Calculated properties

- V2MoO6 (P21/c): r2SCAN+U largest atomic moment 1.03 μB, magnetisation 0.50 T, lead of parallel spins over the best other order 10.8 meV per magnetic atom